Calculations on an H atom (neighbours Ga at 1.67 Å (which has 4 O), Zn at 1.82 Å (4 O); nearest O at 2.44 and 2.47 Å) at interstitial H (charge -1; as H on metal; nearest metals Ga at 1.7 Å, Zn at 1.8 Å, Zn at 2.6 Å, In at 3.0 Å and Ga at 3.1 Å) in amorphous InGaZnO4 quenched at 270 K/ps with HSE06 on r2SCAN geometries (remark: such values missed their lab check, which had only other elements; a learned potential made the glass; usually not the lowest form at this charge) yield a ²H quadrupolar coupling constant (C_Q) of 0.070 MHz and a η (EFG) of 0.17.